First-principles data

compound; system; functional; remark; bond length H-As (at the defect, 64-site cell, one k-point) [Å]; mean distance from B to 4 As neighbours (for the defect's B, 64-site cell, one k-point) [Å]
GaAs (gallium arsenide); substitutional boron on the gallium site neighboring the hydrogen interstitial, defect charge +1, Cs point symmetry; HSE06 at r2SCAN's lattice; the structure may be metastable in r2SCAN; 1.535; 2.149